Computed values

## AgCu2O12Sr2V3 [I4_1/a], temperature: 400
Boltzmann equation in r2SCAN+U results
remark: without scattering by spins
mean lattice thermal conductivity at 400 K by the Boltzmann equation in r2SCAN+U: 1.05 W/(m K)
lattice thermal conductivity in its worst direction at 400 K by the Boltzmann equation in r2SCAN+U: 0.91 W/(m K)
ratio of the best direction's lattice thermal conductivity to the worst's at 400 K by the Boltzmann equation in r2SCAN+U: 1.23